When Ca2CdZnSe2S2 in C2 is calculated with HSE06, the bulk modulus B is 46 GPa.